formula, space group, system, theory, result
Ca3PdIn3Ge2, P-62m, "(10-10) surface, 18.9 Å film", PBEsol, vacuum work function 3.3 eV
In7P4AsSb2, "Cm, no. 8", "Te replacing P (Te_P) (site 2 of 4), 1 in 12", HSE06, calculated largest energy gap near the Fermi level 0.296 eV; calculated highest occupied to lowest unoccupied eigenvalue gap 0.000 eV